{"formula": "SrLaZnNbO6", "sg": "P1", "xc": "r2SCAN", "remark": "doubtful", "electron effective mass [m_e]": 2.60}
{"formula": "Y4GaAs5", "sg": "Imm2, #44", "xc": "r2SCAN", "electron effective mass [m_e]": 0.50}
{"formula": "MgAlInSe4", "sg": "Imma, #74", "xc": "optB86b-vdW", "electron effective mass [m_e]": 0.34}
{"formula": "BiNbO4", "sg": "Cm, #8", "xc": "PBEsol", "electron effective mass [m_e]": 0.76}
{"formula": "GaAlAsSb", "sg": "P3m1", "xc": "AM05", "remark": "doubtful: the gap is so narrow that the bands may be inverted", "electron effective mass [m_e]": 0.11}
{"formula": "NaZnCl3", "sg": "Cmc21, #36", "xc": "HSE06+D3(BJ)", "electron effective mass [m_e]": 0.43}
{"formula": "Cs2KLaI6", "sg": "Fm-3m, #225", "xc": "HSE06", "remark": "doubtful", "electron effective mass [m_e]": 1.04}
{"formula": "Mg2BeHgZn2S6", "sg": "C2, #5", "xc": "optPBE-vdW", "electron effective mass [m_e]": 0.22}
{"formula": "BaPdO3", "sg": "C2/m, #12", "xc": "LMBJ", "remark": "doubtful", "electron effective mass [m_e]": 1.48}
{"formula": "Ga4BP5", "sg": "I-4", "xc": "HISS", "electron effective mass [m_e]": 0.31}
{"formula": "ZnLi2SiS4", "sg": "Pmn21", "xc": "MGGAC", "remark": "doubtful", "electron effective mass [m_e]": 0.34}
{"formula": "Li2SrSnTe2Se2", "sg": "Fmm2", "xc": "PBEsol", "electron effective mass [m_e]": 0.37}
{"formula": "Ba3SrTaNbS9", "sg": "P3m1", "xc": "TASK", "electron effective mass [m_e]": 0.48}
{"formula": "Cu2GeSe3", "sg": "Cmc21, #36", "xc": "HSE06", "electron effective mass [m_e]": 0.09}
{"formula": "MgCdZnO3", "sg": "P21/m, #11", "xc": "r2SCAN", "electron effective mass [m_e]": 0.24}
{"formula": "GaAlBSb3", "sg": "Imm2, #44", "xc": "MN15-L", "remark": "doubtful: the gap is so narrow that the bands may be inverted", "electron effective mass [m_e]": 0.14}
{"formula": "RbCsAg3AuSb2", "sg": "Cm, #8", "xc": "HSE06", "electron effective mass [m_e]": 0.31}
{"formula": "SnBi4Se7", "sg": "P-3m1", "xc": "r²SCAN+rVV10", "electron effective mass [m_e]": 0.17}
{"formula": "Y2S2BrI", "sg": "Pmm2, #25", "xc": "r²SCAN+rVV10", "electron effective mass [m_e]": 0.71}
{"formula": "GaB2N2P", "sg": "I-4m2", "xc": "LDA", "electron effective mass [m_e]": 0.41}
{"formula": "Ni2Ge3O8", "sg": "C2/m, #12", "xc": "SOGGA", "remark": "doubtful", "electron effective mass [m_e]": 3.54}
{"formula": "Mg3PCl3", "sg": "Pm-3m", "xc": "PBEsol", "electron effective mass [m_e]": 0.34}
{"formula": "CaY4Se7", "sg": "Cm, #8", "xc": "r2SCAN", "electron effective mass [m_e]": 0.58}
{"formula": "BaMgTe2", "sg": "Cmcm, #63", "xc": "PBEsol", "electron effective mass [m_e]": 0.38}
{"formula": "Pb2Sn3HgSe6", "sg": "Cm, #8", "xc": "HSE06", "remark": "doubtful", "electron effective mass [m_e]": 0.21}
{"formula": "LiAl2TaO6", "sg": "Pnnm, #58", "xc": "PBEsol", "electron effective mass [m_e]": 1.47}
{"formula": "Mg4SSe2Te", "sg": "Pmm2, #25", "xc": "MS0", "electron effective mass [m_e]": 0.27}
{"formula": "MgPb4Se5", "sg": "Immm", "xc": "PBEsol", "electron effective mass [m_e]": 0.17}
{"formula": "Mg3ZrTi2N6", "sg": "C2/m", "xc": "r²SCAN-L", "remark": "doubtful", "electron effective mass [m_e]": 0.45}
{"formula": "Na2CaCd2Te4", "sg": "C2/m, #12", "xc": "HSE06", "electron effective mass [m_e]": 0.21}
{"formula": "MgPb2S2Se", "sg": "Immm, #71", "xc": "AM05", "electron effective mass [m_e]": 0.22}
{"formula": "Ga2AlP2As", "sg": "Cm, #8", "xc": "PBEsol", "remark": "doubtful", "electron effective mass [m_e]": 0.35}